Simulation summary

Cu2MgGeS2Te2 (Fmm2), on the lattice of Cu2CdGeS2Te2; DFT (r2SCAN) (remark: without LO-TO splitting); highest-frequency Γ mode without LO–TO splitting 303 cm⁻¹